Computed values

CdBe$_3$Se$_4$ (space group No. 33) | r2SCAN+rVV10 | formation energy -0.9 eV per atom
magnesiochromite (MgCr$_2$O$_4$) | r2SCAN+U | formation energy -2.6 eV per atom [experiment: formation enthalpy -1778 kJ/mol, or -2.6322 eV/atom (298 K)]
Ba$_2$CBi (space group No. 55) | r2SCAN+rVV10 | formation energy -0.7 eV per atom
MgIn$_2$Se$_4$ (space group No. 82) | r²SCAN | formation energy -0.9 eV per atom
ScTaN (space group No. 129) | r²SCAN | formation energy -1.3 eV per atom
ordered GeTe$_{0.5}$Se$_{0.5}$ (space group No. 12) | r2SCAN+rVV10 | formation energy -0.1 eV per atom
ZnWN$_2$ (space group No. 160) | r²SCAN | formation energy -0.4 eV per atom
Sc$_2$SiAs (space group No. 63) | r²SCAN | formation energy -1.2 eV per atom
Sr2C2O (space group Pnma) | r²SCAN | formation energy -1.1 eV per atom
MnCoNiGa (space group No. 119) | r²SCAN | formation energy -0.2 eV per atom
Ti$_2$V$_5$W$_5$Cd$_6$ (space group No. 51) | r²SCAN | formation energy 0.0 eV per atom
HfNb$_3$Ge$_4$Sb$_3$Te (space group No. 99) | GGA-PBEsol | formation energy -0.5 eV per atom
Pt3Au (space group R-3m) | r²SCAN | formation energy 0.0 eV per atom
ScIrGa (space group Pnma) | r²SCAN | formation energy -0.9 eV per atom
Er4Co2NiSi3I (space group P-6m2) | r²SCAN | formation energy -0.8 eV per atom
AlAsO$_4$ (space group No. 20) | r²SCAN | formation energy -2.2 eV per atom [experiment: AlAsO4 (P3121): formation enthalpy -1431.1 kJ/mol (298.15 K)]